Computed values

| Crystal | Space group | Case | Functional | Mean atomic volume [A^3/atom] |
|---|---|---|---|---|
| ordered WS1.5Se0.5 | Pmm2 | +1% [001] uniaxial strain | GFN1-xTB (tight binding) | 18 |